DFT results

Q: What does PBE give for MnFeNi4Pt2 (space group P-4m2)?
A: The mass per unit volume is 12.09 g/cm³, the nearest-neighbor distance averaged over all atoms is 2.595 Å, the Ni–neighbour distance averaged over the 12 closest atoms is 2.614 Å and the Pt–neighbour distance averaged over the 12 closest atoms is 2.614 Å.

Task: estimate the PET-MAD-S 1.6 (machine-learned potential) result for HfTi4N5 (space group Immm).
Answer: incompressibility 242 GPa

Task: estimate the PBEsol result for the point defect V_H^{0} (site 2 of 2) in Mg3CdH5F3 (space group Amm2) (supercell of 24 atoms).
Answer: cell spin magnetic moment 1 μB and largest atomic spin magnetic moment 0.033 μB

Task: estimate the PET-OMat-S (machine-learned potential) result for Sb substituting for Pb (site 2 of 2) in Pb3SnTe4 (space group P4/mmm) (1 in 12).
Answer: substitutional energy 1.01 eV